Compound; Case; Functional; Remark; Result
α-cristobalite SiO2(101) surface with 4.9 single silanol groups per nm²; "band of the C-N stretch of N bonded to C and Mo (mixed with the Mo-N stretch of N bonded to C and Mo; the higher in wavenumber of 2 such; one mode per cell) at the reacting site after the step O-H* + Mo(NtBu)2(NMe2)2 → O-Mo(NtBu)2(NMe2)* + HNMe2, supercell cross-section 1.6 nm²"; r2SCAN+rVV10; the product may have lower forms; "mean internuclear distance r of the bonds taking part in the stretch 1.444 angstrom; Cartesian spring constant between the bonded atoms along the internuclear axis 15.0 eV/Å²; participation of the named motion in the band 48 %"
H interstitial in amorphous In-W-O (In:W = 14:1); -; HISS; "a learned potential made the glass; not checked against measurements; single trapped electrons weren't searched, and may be lower in hybrids"; standard deviation across samples of the (+1/-1) charge transition level, using the most stable site for each charge state (hydride only for charge -1) 0.21 eV
β-phase Si3N4 (0001) surface functionalized with fluorine at 6.0 atoms/nm² and NH at 6.0 groups/nm²; "etch step (*N)2SiF2 + H2O(g) → (*N)SiF2(OH) + *NH (H2O breaking the Si-N back bond; once the site has reacted with 1 HF; the site also has a dative bond to *NH2), supercell cross-section 1.50 nm²"; RPBE//r2SCAN+rVV10; "r2SCAN+rVV10 missed its lab check on barriers; a higher saddle may lie on the way; a lower path may exist; other bonds change too"; reverse barrier height 2.31 eV
H at the Ir(111)/TaN(0001) coincidence interface with N-terminated WC-type TaN; lowest-energy site, one solute atom per 1.02 nm², 16:13 surface unit cell match, twist angle 13.9°, TaN strain 2.7% and 2.7%; r²SCAN; an idealized interface, with no sites tried inside the TaN; "distance from the H solute to the nearest N atom 1.02 angstrom; QTAIM charge of the H solute 0.40 e; V_Voronoi of the H solute 18.2 Å3"
amorphous InGaZnO4; "Zn atom (bonded to 5 O; 3.53 Å from the defect) at an O vacancy with one H 3.4 Å away (charge -1; as H on metal; the missing O was bonded to 3 In and 1 Ga; the metals nearest to the vacant site are Ga at 1.5 Å, Zn at 1.9 Å, Ga at 2.2 Å, Zn at 3.2 Å and Ga at 3.3 Å)"; r²SCAN; "not checked against measurements; a learned potential made the glass; metals trap two of the electrons, and in HSE06 such forms are almost never as stable as charge +1; without the cell's charged background, about 0.2 eV higher per unit of positive charge; with the core hole its sign may differ"; "initial-state Zn 1s core-level binding energy shift relative to the Zn average in the defect-free film -0.06 eV; ΔEB(Zn 1s, initial state) with respect to the same site in the defect-free cell 0.02 eV"
hydroxylated β-Ga2O3(010) (5.8 terminal OH/nm², 5.8 bridging OH/nm²); "surface O atom (bonded to H and Ga, and to Ga of the adsorbate; 0.3 Å below the adsorbate-free surface's top heavy atom) beside the adsorbed product of the step O-GaMe2* + H2O → O-GaMe(OH)* + CH4 (earlier: GaMe3 binds at O-H and loses Me as CH4), adsorbed at a surface density of 0.73 × 10¹⁴ per cm²"; HSE06 ΔSCF on r2SCAN+rVV10 geometries; "its lab check passed, but had no case like this; the product may have lower forms"; "BE(O 1s) relative to E_vac of the surface prior to adsorption (single-line experimental calibration) 537.90 eV; ΔBE(O 1s) vs. the substrate peak 2.15 eV"
atomic C adsorbed on Mo(321) precovered with 9.0 C per nm²; 1.11 nm² cell; optB88-vdW//rev-vdW-DF2; "the same calculation in rev-vdW-DF2 missed its lab check on clean surfaces; the surface itself rearranges; the search may have missed a lower arrangement of the layer; may include a further rebuilding of the surface"; "reaction energy of formation from gaseous CH4 and gaseous H2 0.90 eV; ΔE_ads relative to the clean surface (positive = weaker adsorption) -0.13 eV"
bare W(110); "C atom (bonded to 3 H and Si; one of 3 alike) of intact adsorbed SiMe3(NEt2), coverage 0.88 per nm²"; PBEsol ΔSCF on r2SCAN+rVV10 geometries; its lab check passed, but had no case like this; C 1s core-level binding energy relative to EF (calibrated against one experimental peak) 284.13 eV
(-111) face of bare monoclinic ZrO2; ordered monolayer of the carboxylic acid C12H25NO2 (R-COOH → RCOO* + H*, R = 11-aminoundecyl, H* on a surface anion), grafting density 4.51 molecules/nm², 2 per simulation cell; rev-vdW-DF2; -; "number of tail bonds in the gauche conformation 0 per cell; mean count of surface attachment bonds 1.5 per molecule; average adsorbate–substrate bond length d(O–Zr) 2.22 angstrom"
gaseous Si(iPr)4; name: tetraisopropylsilane; binary-encounter-Bethe (BEB) theory on G0W0 levels//ωB97X-D3(BJ); not checked against measurements; "Maxwellian electron-impact ionization rate coefficient at Te = 2 eV 8.7e-16 m³/s; Maxwellian electron-impact ionization rate coefficient at Te = 3 eV 7.6e-15 m³/s; Maxwellian electron-impact ionization rate coefficient at Te = 5 eV 5.2e-14 m³/s; Maxwellian electron-impact ionization rate coefficient at Te = 10 eV 2.8e-13 m³/s"
adsorbate-free Ru(0001); band of the antisymmetric deformation of CH3 bonded to C (8 modes per cell) at the reacting site after the step SiH3(NiPr2) → SiH3* + NiPr2*, supercell cross-section 1.0 nm²; r2SCAN+rVV10; "such values missed their lab check in r2SCAN+rVV10; the product may have lower forms"; "harmonic vibrational frequency of the band's lowest mode 1406 1/cm; maximum harmonic wavenumber among the band's modes 1499 1/cm"
perovskite CaTiO3 with 2 In substituting for Ti and 1 O vacancy per 8 formula units; stress-free P1 cell, most stable ordering found, pseudocubic frame with a ≤ b ≤ c, single-domain state at 0 K, strain held fixed; LDA; "the same calculation in r2SCAN+rVV10 missed its lab check; the cell is polar, so this may be a frozen ferroelectric's response; r2SCAN+rVV10 overestimates undoped CaTiO3's permittivity"; "smallest principal static dielectric constant εs,min 61.4; middle eigenvalue of the static dielectric tensor 65.9; largest eigenvalue of the static dielectric tensor 71.7"
the aqueous cleavage of the Si-Ge bond of SiH-Ge at a corner of a ten-atom cage cut from silicon and capped with H, as on a (111) face, with Si elsewhere (a cluster model of SiGe) by water; 3 further explicit waters, in pure water, associative path; PBE0-D3(BJ)/SMD//B3LYP-D4; "this method missed its lab check; the change with temperature is unreliable; rough, as its top isn't a saddle; ωB97M-V's barriers for Ge and SiGe are far above those from measured etch rates"; "per-bond log10 TST rate (rate in s⁻¹) in water alone at T = 80 °C -6.8; per-bond log10 TST rate (rate in s⁻¹) in water alone at T = 160 °C -4.5"
elementary step *CH3CCH2 → *CH2CCH2 + *H on tetragonal-phase MoSi2(110) with mixed Mo/Si termination; -; r2SCAN+rVV10//rev-vdW-DF2; the same calculation in rev-vdW-DF2 missed its lab check; Ea from the adsorbed reactant 0.28 eV
extra O atom at an interstitial site near the amorphous HfO2/amorphous InGaZn4O7 interface; site in a-HfO2 at 0.1 Å from interface no. 2, bound to 1 O in the +2 state and to 2 Hf plus 1 In in the -2 state; HISS; "one site in one model; the defect moves or rebonds away from this site; not converged with the cell's size; its depth differs with its charge; the same calculation in HSE06 missed its lab check"; effective U for charge state -1 -1.96 eV
m-HfO2; complex of a Ta substitutional on Hf and a Ba substitutional on Hf, charge 0, spin 1/2, about C1 symmetry, nucleus: Hf with 7 O at 2.00 to 2.77 Å, 2.77 Å from the atom with the most spin; DD-PBE0 on HSE06 geometries; this charge is never the stable one; spin density integrated over the atom's Voronoi cell -0.010 electrons